Computed values

Within PBEsol, indium(II) selenide [I4/mcm, no. 140] is found to have a lattice constant a of 7.931 Å, a lattice constant c of 6.729 Å, a density of 6.083 g/cm³, a mean distance to the nearest neighbour of 2.807 Å and a shortest distance from In to another atom of 2.621 Å. In experiments on InSe (phase not stated), the density is 5.55 g/cm³. NbPtS₄ [P2/m, no. 10] was studied in PBE+D3(BJ), where its density equals 6.109 g/cm³, its mean distance to the nearest neighbour equals 2.425 Å, its lattice constant a equals 5.429 Å, its lattice constant b equals 3.497 Å, its lattice constant c equals 5.960 Å and its β of the conventional cell equals 90.81 °. HfZr₃WC₅ [R3m, no. 160] (+3% [112̄0] uniaxial strain) was studied in PBEsol, where its density of states within about 0.2 eV of the Fermi level equals 0.235 states/eV per atom, its energy relative to the unstrained cell equals 14.00 meV/atom and its uniaxial stress, positive in tension equals 12.27 GPa. Within r2SCAN, HfZrTi₂O₈ [Cm, no. 8] (-1% [010] uniaxial strain) is found to have a longest distance from Ti to its first shell of neighbours of 2.038 Å and a mean transverse strain of 0.258 %. Within PBE+U, Cs₂RbCo₂F₉ [P6₃/mmc, no. 194] is found to have an energy of formation of -2.64 eV/atom. Within PBEsol, ordered Ga₀.₅Al₀.₅Sb [P2/m, no. 10] is found to have a volume of 29.4 Å³/atom. Within PBEsol, 2H-aluminum monophosphide is found to have a bulk modulus of 87 GPa. When AlP (F-43m) is measured, the bulk modulus is 95 GPa. Within CHGNet 0.3.0 (machine-learned potential), WNbO₄ [Pmmm, no. 47] (remark: doubtful: it relaxed to a cell whose proportions differ from the given one's by over 8%) is found to have a volume of 12.5 Å³/atom.